Formula  Space group  System  Theory  Remark  Result
Ir3 Ru1  I4/mmm  iridium-site cobalt (Co<sub>Ir</sub>) (site 2 of 2), 1 out of 24  hybrid DFT (HSE06)  doubtful  substitution energy E<sub>sub</sub> 0.1 eV
Al6 Cr1 Ti1  P4/mmm  neutral titanium vacancy (V<sub>Ti</sub>), supercell of 32 atoms  DFT (PBEsol)  -  average DOS within approximately ±0.4 eV of the Fermi level 0.497 states/eV per atom; spin polarization near E<sub>F</sub> 14.54 %; total magnetic moment per cell 5.709 μB; maximum spin magnetic moment on a single atom 1.742 μB
Bi1 Rh1 S2  R-3m  -  PET-OMat-S (machine-learned potential)  -  second-order elastic constant C<sub>44</sub> 3.43 GPa; Poisson's ratio ν<sub>H</sub> in the Hill approximation 0.400
TiRh2Si  I4/mmm  -  r2SCAN+SOC  doubtful: it includes the strain energy of another functional's geometry  ΔH<sub>f</sub> -0.9 eV/atom
Ga8N7P  Cm  neutral Ga vacancy (site 3 of 6), 32-atom cell  DD-r2SCANH  -  total magnetic moment per cell 1 μB; maximum spin magnetic moment on a single atom 0.127 μB
Ge3 La2 Rh4 Si1  P-4m2  neutral germanium on the silicon site (Ge<sub>Si</sub>), pure-element reservoirs, 40-atom supercell  hybrid DFT (HSE06)  doubtful: it includes the strain energy of another functional's geometry  formation energy 0.2 eV
tetragonal SrTiO3  I4/mcm  Ce substituting for Ti, 1 in 8  DFT (PBEsol)  -  a-axis lattice constant 5.546 angstrom; unit cell dimension c 7.970 angstrom; mean dopant-site bond length (CN = 6) 2.155 angstrom; relative change in volume per atom 4.254 %
Ge1 Pd1 Zr1  Pnma  (001) surface, 15.4 Å slab  MS-B86bl  doubtful: it includes the strain energy of another functional's geometry  surface energy γ 2.2 J/m2
Se8 Sn1 Ti2 Zr1  C2/m  neutral tin on the titanium site (Sn<sub>Ti</sub>), supercell of 36 atoms  HSE12s  -  average DOS within approximately ±0.4 eV of the Fermi level 0.116 states/eV per atom
Cu1 La1 Ni1 Si2  P4/nmm  (100) surface, 6.1 Å slab  DFT (r2SCAN)  -  average DOS within approximately ±0.2 eV of the Fermi level 0.631 states/eV per atom
Mg8Ag2In  Imm2  (010) surface, 7.1 Å film  MACE-MPA-0 (machine-learned potential)  -  surface energy γ 0.7 J/m2
B2 V2 Zr1  I4/mmm  -  optB88-vdW  -  average DOS within approximately ±0.4 eV of the Fermi level 0.534 states/eV per atom
Cs3 K1 Sc4 Te8  Imm2  -  DFT (r2SCAN)  doubtful  average electron effective mass 0.65 m₀
Na6 O1 Te2  P-3m1  (10-10) surface, 17.6 Å slab  HSE12s  -  calculated bandgap energy 2.0 eV
Ag1 Rh4 Sb3 Sr2  P-4m2  rhodium-site palladium (Pd<sub>Rh</sub>) (site 1 of 3), 1 out of 16  DFT (r2SCAN)  -  substitution energy E<sub>sub</sub> 0.1 eV
Al1 Ga2 Pd4 Sc1  R-3m  (10-10) surface, 5.1 Å slab  DFT (r2SCAN)  -  calculated bandgap energy 0.0 eV
S3 Se3 Sn2 Ta1  Cm  -  MS2  doubtful: the average over energy may be far from the value at the Fermi level itself, and can even change the other way  average DOS within approximately ±0.4 eV of the Fermi level 0.262 states/eV per atom
Br1 Cl2 Li1 Mg1  P2<sub>1</sub>/m  (010) surface, 7.5 Å slab  hybrid DFT (HSE06)  -  surface energy γ 0.1 J/m2
uranium nitride chloride  P4/nmm  nitrogen-site carbon (C<sub>N</sub>), 1 out of 8  DFT (PBEsol)  doubtful  average DOS within approximately ±0.4 eV of the Fermi level 1.620 states/eV per atom; spin polarization near E<sub>F</sub> 93.43 %
Hf1 Pt1 Se6 Sn1  Cm  two-dimensional (2D) nanosheet, thickness of 2 layers  DFT (PBEsol)  -  valence band maximum below the vacuum level 5.6 eV
K4 N6 O12 Ru1  R-3  neutral potassium vacancy (V<sub>K</sub>) (site 2 of 2), supercell of 46 atoms  DFT (r2SCAN)  -  average outward displacement of the defect's nearest neighbors 0.165 angstrom; maximum host-atom displacement 0.286 angstrom
Ge1 I2 Sr4 Te1  P2/m  neutral iodine vacancy (V<sub>I</sub>) (site 1 of 2), pure-element reservoirs, 32-atom supercell  r2SCAN+rVV10  -  formation energy 4.1 eV
Hg1 Mg7 S2 Te6  Pm  -  DFT-LDA  -  orientationally averaged effective hole mass (harmonic average) 0.382 m₀
Hf2S3Se  P21/m  sheet, 1 layer  rVV10  -  electron affinity χ 5.2 eV